First-principles data

1. amorphous Si3N4 with 4.3 NH2 and 4.3 NH per nm², reaction C4H11O3Si* + H2O → Si(nBu)(OH)3 + OH* at a full inhibitor layer of butyltrihydroxysilane (bound by Si(nBu)(OH)3 + NH2* → SiC4H11O3* + NH3; 3.4 per nm²), 1.16 nm² cell, gas at 10 Pa: transition-state theory on optB88-vdW//r2SCAN+rVV10 (remark: r2SCAN+rVV10 missed its lab check on layers' densities and losses; its edge-sharing tetrahedra may be unusually reactive; one patch of a glass that a learned potential made; the slab has a lower form) log10 of the site-normalized net reaction rate in s⁻¹ at 150 °C, with competing channels neglected -14.9, log10 of the site-normalized net reaction rate in s⁻¹ at 250 °C, with competing channels neglected -12.1, log10 of the site-normalized net reaction rate in s⁻¹ at 350 °C, with competing channels neglected -10.2, log10 of the site-normalized net reaction rate in s⁻¹ at 450 °C, with competing channels neglected -8.8
2. bare Ru(0001), reaction [C2H5S]* + Hf(NMe2)4 → NMe2* + [C2H5S]Hf(NMe2)3 (Hf(NMe2)4 = tetrakis(dimethylamido)hafnium) at a full inhibitor layer of diethyl disulfide (bound by Et2S2 → 2 C2H5S*; 2.5 per nm²), 1.57 nm² cell, gas at 10 Pa: transition-state theory on optB88-vdW//r2SCAN+rVV10 (remark: not checked against measurements; from a constrained structure, not a true saddle; the separated products may be too high; with estimated vibrations) log10 of the site-normalized net reaction rate in s⁻¹ at 150 °C, with competing channels neglected -18.2, log10 of the site-normalized net reaction rate in s⁻¹ at 250 °C, with competing channels neglected -15.8, log10 of the site-normalized net reaction rate in s⁻¹ at 350 °C, with competing channels neglected -14.3
3. clean W(110) surface, reaction Al(iBu)3 → Al(iBu)2* + iBu* (Al(iBu)3 = triisobutylaluminium) at a full inhibitor layer of (dimethylamino)trimethylsilane (bound by SiMe3(NMe2) → SiC5H14N* + ½ H2; 2.0 per nm²), in-plane cell area 1.48 nm², pressure of the gas 10 Pa: transition-state theory on rev-vdW-DF2//r2SCAN+rVV10 (remark: not checked against measurements; from a constrained structure, not a true saddle; the inhibitors move aside, over an unknown barrier; the product can fall back, so it assumes a further step that takes 1 s; with estimated vibrations) log10 of the site-normalized net reaction rate in s⁻¹ at 150 °C, with competing channels neglected -27.0, log10 of the site-normalized net reaction rate in s⁻¹ at 250 °C, with competing channels neglected -25.0, log10 of the site-normalized net reaction rate in s⁻¹ at 350 °C, with competing channels neglected -23.6
4. bare Mo(110), reaction MoF6 → MoF5* + F* at a full inhibitor layer of butanethiol (bound by BuSH → C4H9S* + ½ H2; 5.9 per nm²), 1.54 nm² cell, gas at 10 Pa: transition-state theory on rev-vdW-DF2//r2SCAN+rVV10 (remark: not checked against measurements; each molecule is taken to wait as the bound ion; from a constrained structure, not a true saddle; the adsorbed precursor is ionized, so this holds only at about one per cell; the inhibitors move aside, over an unknown barrier; the product can fall back, so it assumes a further step that takes 1 s; the top may be a constrained point on the way into the layer; with estimated vibrations) log10 of the site-normalized net reaction rate in s⁻¹ at 250 °C, with competing channels neglected -6.2, log10 of the site-normalized net reaction rate in s⁻¹ at 400 °C, with competing channels neglected -7.4, log10 of the site-normalized net reaction rate in s⁻¹ at 550 °C, with competing channels neglected -8.3
5. clean Cu(100) surface, reaction Ru(tmm)(CO)3 → Ru(tmm)(CO)2* + CO* (Ru(tmm)(CO)3 = tricarbonyl(trimethylenemethane)ruthenium) at a full inhibitor layer of aniline (bound by aniline → C6H6N* + ½ H2; 3.9 per nm²), less one molecule per cell,, in-plane cell area 1.01 nm², pressure of the gas 10 Pa: transition-state theory on optB88-vdW//r2SCAN+rVV10 (remark: not checked against measurements; from a constrained structure, not a true saddle; the inhibitors move aside, over an unknown barrier; the product can fall back, so it assumes a further step that takes 1 s; the top may be a constrained point on the way into the layer; with estimated vibrations) log10 of the site-normalized net reaction rate in s⁻¹ at 150 °C, with competing channels neglected -11.8, log10 of the site-normalized net reaction rate in s⁻¹ at 250 °C, with competing channels neglected -12.1, log10 of the site-normalized net reaction rate in s⁻¹ at 350 °C, with competing channels neglected -12.2
6. amorphous SiO<sub>2</sub> with 4.1 OH/nm², reaction C10H23OSi* + H* → C10H24OSi at a full inhibitor layer of (dimethylamino)dimethyl(octyl)silane (bound by SiMe2(nOct)(NMe2) + H* → SiC10H23* + C2H7N; 2.8 per nm²), 1.45 nm² supercell: transition-state theory on r2SCAN+rVV10 (remark: this method missed its lab check on layers' densities and losses; a higher saddle may lie on the way; an unconfirmed saddle; one patch of a glass that a learned potential made; the loss may only thin the layer; the slab has a lower form; with estimated vibrations) log10 of the site-normalized net reaction rate in s⁻¹ at 150 °C, with competing channels neglected -13.8, log10 of the site-normalized net reaction rate in s⁻¹ at 250 °C, with competing channels neglected -7.2, log10 of the site-normalized net reaction rate in s⁻¹ at 350 °C, with competing channels neglected -2.8, log10 of the site-normalized net reaction rate in s⁻¹ at 450 °C, with competing channels neglected 0.2
7. bare TiN(100), reaction SiC3H9* + Cl* → SiC2H6Cl* + CH3* at a full inhibitor layer of chlorotrimethylsilane (bound by SiMe3Cl → SiC3H9* + Cl*; 2.2 per nm²), 1.78 nm² cell: transition-state theory on rev-vdW-DF2//r2SCAN+rVV10 (remark: r2SCAN+rVV10 missed its lab check on layers' densities and losses; faster ways of decomposing weren't searched; the product can fall back, so it assumes a further step that takes 1 s; the products may lie far above their lowest places; with estimated vibrations) log10 of the site-normalized net reaction rate in s⁻¹ at 150 °C, with competing channels neglected -5.5, log10 of the site-normalized net reaction rate in s⁻¹ at 250 °C, with competing channels neglected -4.4, log10 of the site-normalized net reaction rate in s⁻¹ at 350 °C, with competing channels neglected -3.7, log10 of the site-normalized net reaction rate in s⁻¹ at 450 °C, with competing channels neglected -3.2
8. amorphous HfO2 with 6.7 OH per nm², reaction [C7H17NO2Si]H* + Hf(NMe2)4 → [C7H17NO2Si]Hf(NMe2)3* + HNMe2 (Hf(NMe2)4 = tetrakis(dimethylamido)hafnium) at a full inhibitor layer of (3-aminopropyl)triethoxysilane (bound by APTES + H* → SiC7H18NO2* + C2H6O; 1.7 per nm²), 1.19 nm² cell, gas at 10 Pa: transition-state theory on ωB97M-V//r2SCAN+rVV10 (remark: not checked against measurements; one patch of a glass that a learned potential made; with estimated vibrations) log10 of the site-normalized net reaction rate in s⁻¹ at 150 °C, with competing channels neglected -0.6, log10 of the site-normalized net reaction rate in s⁻¹ at 250 °C, with competing channels neglected -1.1, log10 of the site-normalized net reaction rate in s⁻¹ at 350 °C, with competing channels neglected -2.1
9. amorphous MoO3 with 4.1 OH per nm² (a model of molybdenum's native oxide), carrying the product of Ru(chd)(CO)3 → Ru(chd)(CO)2* + CO, reaction Ru(chd)(CO)2* + H2 → Ru(chd)(CO)2(H2) (which leaves the surface), 1.46 nm² cell, gas at 10 Pa: transition-state theory on HSE06-D3(BJ)//r2SCAN+rVV10 (remark: not checked against measurements; a spin crossing wasn't calculated; its electronic state is in doubt; no saddle was found; one patch of a glass that a learned potential made; the barrier from the intact adsorbed state is unknown; the precursor's own reaction is doubtful) log10 of the site-normalized net reaction rate in s⁻¹ at 150 °C, with competing channels neglected -2.6, log10 of the site-normalized net reaction rate in s⁻¹ at 250 °C, with competing channels neglected -0.5, log10 of the site-normalized net reaction rate in s⁻¹ at 350 °C, with competing channels neglected 0.8, log10 of the site-normalized net reaction rate in s⁻¹ at 450 °C, with competing channels neglected 1.8
10. disordered RuO<sub>2</sub> layer on Ru(0001), with 3.8 OH per nm² (a model of ruthenium's native oxide), reaction Hf(NMe2)4 → C8H23HfN4* + H* (by C-H scission; Hf(NMe2)4 = tetrakis(dimethylamido)hafnium) at a full inhibitor layer of bis(dimethylamino)dimethylsilane (bound by SiMe2(NMe2)2 + H* → SiC4H12N* + C2H7N; 1.9 per nm²), in-plane cell area 1.57 nm², pressure of the gas 10 Pa: transition-state theory on r2SCAN+rVV10 (remark: not checked against measurements; one patch of a glass that a learned potential made; with estimated vibrations) log10 of the site-normalized net reaction rate in s⁻¹ at 150 °C, with competing channels neglected -3.9, log10 of the site-normalized net reaction rate in s⁻¹ at 250 °C, with competing channels neglected -4.2, log10 of the site-normalized net reaction rate in s⁻¹ at 350 °C, with competing channels neglected -4.4
11. OH/H-terminated Si(100)-(2×1) (one of each per dimer, all OH on the same side of the dimer row), reaction O-H* + MoCl5 → O-MoCl4* + HCl, in-plane cell area 1.18 nm², pressure of the gas 10 Pa: transition-state theory on optB88-vdW//r2SCAN+rVV10 (remark: r2SCAN+rVV10 missed its lab check on sticking probabilities; a lower, reacted state exists; includes a surface proton's move; other bonds change too) log10 of the site-normalized net reaction rate in s⁻¹ at 150 °C, with competing channels neglected 4.2, log10 of the site-normalized net reaction rate in s⁻¹ at 250 °C, with competing channels neglected 4.1, log10 of the site-normalized net reaction rate in s⁻¹ at 350 °C, with competing channels neglected 4.1, log10 of the site-normalized net reaction rate in s⁻¹ at 450 °C, with competing channels neglected 4.1
12. wurtzite CoO(0001) with 5.7 bridging OH per nm² (a model of cobalt's native oxide), reaction Mo(PhEt)2 → Mo(PhEt)* + PhEt (Mo(PhEt)2 = bis(ethylbenzene)molybdenum), 1.40 nm² cell, gas at 10 Pa: transition-state theory on HSE06-D3(BJ)//r2SCAN+rVV10 (remark: r2SCAN+rVV10 missed its lab check on sticking probabilities; a lower path may exist) log10 of the site-normalized net reaction rate in s⁻¹ at 150 °C, with competing channels neglected -3.3, log10 of the site-normalized net reaction rate in s⁻¹ at 250 °C, with competing channels neglected -2.9, log10 of the site-normalized net reaction rate in s⁻¹ at 350 °C, with competing channels neglected -2.6, log10 of the site-normalized net reaction rate in s⁻¹ at 450 °C, with competing channels neglected -2.4